{"formula": "laitakarite (Bi4Se3)", "case": "neutral C interstitial, 28-atom supercell, Se-rich conditions", "xc": "PBE+D3", "defect formation energy [eV]": 4.1}
{"formula": "monoclinic Si3C2Ge", "sg": "P21, no. 4", "case": "neutral antisite Ge on the Si sublattice (site 2 of 3), 24-atom supercell, elemental reference states", "xc": "DFT-r2SCAN", "defect formation energy [eV]": 0.8}
{"formula": "trigonal SnSi2Ge3", "sg": "P3m1, no. 156", "case": "neutral antisite Ge on the Sn sublattice, 24-atom supercell, elemental reference states", "xc": "DFT-PBEsol", "remark": "doubtful", "defect formation energy [eV]": -0.3}
{"formula": "WVS2Se2", "sg": "P3m1", "case": "neutral O interstitial, 24-atom cell, from the pure elements", "xc": "r2SCAN+rVV10", "remark": "doubtful: it includes the strain energy of another functional's geometry", "defect formation energy [eV]": -0.1}
{"formula": "rhombohedral Al2PAs", "sg": "R3m, no. 160", "case": "neutral Al vacancy (next to 1 As and 3 P), 28-atom supercell, elemental reference states", "xc": "DFT-PBEsol", "defect formation energy [eV]": 4.9}
{"formula": "trigonal Ti2HfCN2", "sg": "P3m1, no. 156", "case": "neutral C vacancy, 24-atom supercell, elemental reference states", "xc": "PET-OMAD-S (machine-learned potential)", "defect formation energy [eV]": 1.5}
{"formula": "trigonal Hf2SeTe3", "sg": "P3m1, no. 156", "case": "neutral Te vacancy (site 3 of 3), 24-atom supercell, elemental reference states", "xc": "SevenNet-0 (machine-learned potential)", "remark": "doubtful: it includes the strain energy of another functional's geometry", "defect formation energy [eV]": 1.5}
{"formula": "tetragonal RuCoNi2Si8", "sg": "P4/mmm, no. 123", "case": "neutral Ni vacancy, 24-atom supercell, elemental reference states", "xc": "MACE-MPA-0 (machine-learned potential)", "defect formation energy [eV]": 2.2}
{"formula": "cubic VIr3", "sg": "Pm-3m, no. 221", "case": "neutral H interstitial, 32-atom supercell, V-rich conditions", "xc": "DFT-r2SCAN", "defect formation energy [eV]": 0.7}
{"formula": "trigonal NbWS2Se2", "sg": "P3m1, no. 156", "case": "neutral S vacancy (next to 3 W), 24-atom supercell, elemental reference states", "xc": "PBE+D3(BJ)", "defect formation energy [eV]": 3.9}
{"formula": "cubic Ti2MoNi", "sg": "Fm-3m, no. 225", "case": "neutral antisite Ti on the Ni sublattice, 32-atom supercell, elemental reference states", "xc": "MACE-MPA-0 (machine-learned potential)", "defect formation energy [eV]": 1.1}
{"formula": "trigonal In2GaP2Sb", "sg": "P3m1, no. 156", "case": "neutral P vacancy (next to 1 Ga and 3 In), 24-atom supercell, elemental reference states", "xc": "PET-OMat-S (machine-learned potential)", "defect formation energy [eV]": 2.1}
{"formula": "rhombohedral ZrNbC2", "sg": "R-3m, no. 166", "case": "neutral C self-interstitial, 28-atom supercell, elemental reference states", "xc": "PET-MAD-S 1.6 (machine-learned potential)", "defect formation energy [eV]": 4.2}
{"formula": "WMoN2", "sg": "P3m1", "case": "neutral W vacancy (site 1 of 2), 32-atom cell, from the pure elements", "xc": "DFT-PBE", "remark": "doubtful", "defect formation energy [eV]": 0.1}
{"formula": "YScGaN3", "sg": "P3m1", "case": "neutral N vacancy (next to 3 Sc and 3 Y), 24-atom cell, from the pure elements", "xc": "WC", "remark": "doubtful: it includes the strain energy of another functional's geometry", "defect formation energy [eV]": 4.7}
{"formula": "tetragonal CuAgIn2S4", "sg": "P-4m2, no. 115", "case": "neutral Ag vacancy, 32-atom supercell, elemental reference states", "xc": "r2SCAN+D3(BJ)-ATM", "defect formation energy [eV]": 0.7}
{"formula": "cubic Rb2MoAgCl6", "sg": "Fm-3m, no. 225", "case": "neutral antisite Mo on the Cl sublattice, 30-atom supercell, elemental reference states", "xc": "vdW-DF-C09", "remark": "doubtful: it includes the strain energy of another functional's geometry", "defect formation energy [eV]": 7.1}
{"formula": "SiC", "sg": "Imm2", "case": "neutral C-on-Si antisite (site 1 of 3), 30-atom cell, Si-rich", "xc": "MACE-MPA-0 (machine-learned potential)", "defect formation energy [eV]": 1.4}
{"formula": "rutile-type zirconia", "case": "neutral N interstitial, 24-atom supercell, O-rich conditions", "xc": "DFT-PBE", "defect formation energy [eV]": 4.4}
{"formula": "tetragonal NbMoRu6", "sg": "P4/mmm, no. 123", "case": "neutral C interstitial, 32-atom supercell at +2% equibiaxial strain parallel to (001), pure elements as reservoirs", "xc": "LAK", "remark": "doubtful: it includes the strain energy of another functional's geometry", "defect formation energy [eV]": -0.8}
{"formula": "monoclinic B6P5As", "sg": "Cm, no. 8", "case": "neutral antisite As on the P sublattice (site 5 of 5), 36-atom supercell, elemental reference states", "xc": "DFT-r2SCAN", "defect formation energy [eV]": 0.9}
{"formula": "orthorhombic B3NP2", "sg": "Imm2, no. 44", "case": "neutral O interstitial, 30-atom supercell, elemental reference states", "xc": "DFT-PBEsol", "defect formation energy [eV]": 0.5}
{"formula": "monoclinic Os4Cd3Si3", "sg": "C2/m, no. 12", "case": "neutral antisite Cd on the Os sublattice (next to 5 Cd, 4 Os and 4 Si), 30-atom supercell, elemental reference states", "xc": "DFT-r2SCAN", "defect formation energy [eV]": -0.1}
{"formula": "trigonal Cd6SSe5", "sg": "P3m1, no. 156", "case": "neutral Cd vacancy (site 5 of 6), 36-atom supercell, elemental reference states", "xc": "PET-OMat-S+D3(BJ) (machine-learned potential)", "defect formation energy [eV]": 3.1}
{"formula": "MgBeZn2S4", "sg": "R3m", "case": "neutral Zn vacancy (site 1 of 2), 32-atom cell, from the pure elements", "xc": "SevenNet-0 (machine-learned potential)", "defect formation energy [eV]": 3.4}
{"formula": "InGaAl2O6", "sg": "R3", "case": "neutral In vacancy, 40-atom cell, from the pure elements", "xc": "PBE+D3(BJ)", "remark": "doubtful: it includes the strain energy of another functional's geometry", "defect formation energy [eV]": 7.5}
{"formula": "δ-molybdenum mononitride", "sg": "P63mc, no. 186", "case": "neutral N vacancy (site 2 of 2), 32-atom supercell, N-rich conditions", "xc": "DFT-PBEsol", "defect formation energy [eV]": 2.1}
{"formula": "zinc-blende magnesium telluride", "case": "neutral Cu interstitial, 32-atom supercell, Mg-rich conditions", "xc": "WC", "remark": "doubtful: it includes the strain energy of another functional's geometry", "defect formation energy [eV]": 2.7}
{"formula": "hexagonal WAl5", "sg": "P6322, no. 182", "case": "neutral Al vacancy (site 2 of 3), 36-atom supercell, Al-rich conditions", "xc": "DFT (LDA)", "remark": "doubtful: it includes the strain energy of another functional's geometry", "defect formation energy [eV]": 2.1}
{"formula": "NbWTe4", "sg": "P-6m2", "case": "neutral Nb interstitial, 24-atom cell, from the pure elements", "xc": "MACE-MPA-0 (machine-learned potential)", "remark": "doubtful: it includes the strain energy of another functional's geometry", "defect formation energy [eV]": 1.8}
{"formula": "rhombohedral Mg2SSe", "sg": "R-3m, no. 166", "case": "neutral antisite Se on the S sublattice, 28-atom supercell, elemental reference states", "xc": "PET-OMat-S (machine-learned potential)", "defect formation energy [eV]": 0.4}
{"formula": "monoclinic GeSi2N4", "sg": "Pm, no. 6", "case": "neutral Ge vacancy (site 2 of 2), 28-atom supercell, elemental reference states", "xc": "DFT-PBE", "remark": "doubtful: it includes the strain energy of another functional's geometry", "defect formation energy [eV]": 8.2}